Simulation summary

| compound | system | theory | remark | result |
|---|---|---|---|---|
| GeH4 + Si2H6 → GeH3SiH3 + SiH4 (silylation, gas phase) | - | CCSD(T)//ωB97X-D3(BJ) | not checked against measurements | enthalpy change from reactants to products at 298 K -15.3 kJ mol⁻¹ |
| bimolecular gas-phase abstraction step SiH3 + SiCl(CH3)3 → SiH3Cl + Si(CH3)3 | - | CCSD(T)//ωB97X-D3(BJ) | - | enthalpy change from reactants to products at 298 K 39.3 kJ mol⁻¹ |
| homogeneous gas-phase protolytic reaction between SiH3N(CH3)2 and HI producing SiH3I and HN(CH3)2 | - | CCSD(T)//ωB97X-D3(BJ) | - | enthalpy change from reactants to products at 298 K -26.9 kJ mol⁻¹ |
| the gas-phase reaction IrCp(cod) + H2 → IrH(cod) + CpH | cod: 1,5-cyclooctadiene | ωB97M-V//PBE0-D3(BJ) | not checked against measurements | reaction enthalpy change, ΔH_rxn (298 K) 241.4 kJ mol⁻¹; reaction Gibbs free energy at 298 K and 1 bar 221 kJ mol⁻¹; reaction Gibbs free energy at 500 K and 1 bar 207 kJ mol⁻¹; reaction Gibbs free energy at 700 K and 1 bar 194 kJ mol⁻¹ |